DFT results

rhombohedral ordered Mg0.5Hg0.5S [R-3m] (at 4 gigapascals) was studied in HSE06, where its volume equals 22.4 Å³/atom.
orthorhombic ordered Sn0.5Ge0.4Si0.1 [Imm2] (at 2 gigapascals) was studied in PET-OMat-S (machine-learned potential), where its volume equals 28.3 Å³/atom.
orthorhombic BN [Fmm2] (strained +2.25% in shear between [001] and [100]) was studied in r2SCAN+rVV10, where its computed band gap equals 3.89 eV. In experiments on unstrained BN (h-BN, P63/mmc), the band gap is 5.97 eV (approximate).
Within PBEsol, rhombohedral In2Zn2MgO6 [R3m] is found to have a computed band gap of 0.57 eV.
Within r2SCAN, tetragonal MoTiSi [P4/nmm] is found to have a formation energy of -0.52 eV/atom.
CuInSiO4 [Imma] was studied in PBEsol, where its shear modulus (Hill average) equals 50.22 GPa, its Young's modulus (Hill average) equals 134.6 GPa, its Poisson's ratio (Hill average) equals 0.340, its longitudinal speed of sound in a polycrystal equals 5.969 km/s and its transverse speed of sound in a polycrystal equals 2.939 km/s.
Within r2SCAN0, rhombohedral AlN [R3m] (at 5 gigapascals) is found to have a computed band gap of 6.31 eV. Measurements on AlN (2H, P63mc) at ambient pressure find a band gap of 6.2 eV (direct).
tetragonal ZnVZr [P4/nmm] (at 2.5 gigapascals) was studied in HSEsol, where its computed band gap equals 0.00 eV.
Within SevenNet-l3i5+D3(BJ) (machine-learned potential), monoclinic BiLa3S3 [C2/m] is found to have a bulk modulus of 50 GPa.
cubic Cu6SiO8 [F-43m] was studied in PBEsol, where its formation energy equals -0.55 eV/atom.
Within PBEsol, Ag5BiF8 [C2/m] is found to have a bulk modulus of 34 GPa.
Within PBEsol, MgCd2HgS4 [P3m1] (remark: doubtful) is found to have a static dielectric constant of 10.9.
tetragonal PbMnRb2S4 [I-42m] was studied in HSE06 (remark: not the ground state), where its net magnetic moment equals 0.00 μB/atom.
Within PBEsol on HSE06 bands + spin-orbit coupling, Mg3BN3 [P4/mmm] (-1% uniaxial strain along [001]) is found to have an electron mobility at 300 K (mean over directions) of 177.8 cm²/(V s), an electron mobility at 300 K (along the stress) of 102.4 cm²/(V s) and an electron mobility at 300 K (across the stress, on average) of 215.5 cm²/(V s).
monoclinic AlBN2 [Pm] (at 2.5 gigapascals) was studied in r2SCAN+rVV10 (remark: without LO-TO splitting), where its highest zone-center phonon frequency equals 1410 cm-1.
Within PBEsol, CsLiSnBr4Cl2 [C2] (-2% biaxial strain in the (001) plane) is found to have an energy relative to the unstrained cell of 1.999 meV/atom and a mean in-plane stress, positive in tension of -0.475 GPa.